Calculated properties

famatinite Cu₃SbS₄, Nb(Sb), site fraction 1/4; r2SCAN; cell length a 5.362 angstrom; length of lattice vector c 10.67 angstrom; average distance from the impurity site to the 4 nearest atoms 2.324 angstrom; ΔV_atom/V_atom -0.979 %
ZrOsAs (space group No. 157), P(As) (next to 6 Os and 3 Zr), site fraction 1/9; HSE06; substitution energy -0.93 eV